gaseous TeH(OtBu)⁺, doublet, cation of: (tert-butoxo)hydridotellurium | ωB97X-D3(BJ) (remark: the ion is at best metastable) | distance from central Te to ligand H: 1.660 angstrom | d(Te–O): 1.870 angstrom | H–Te–O valence angle: 90 deg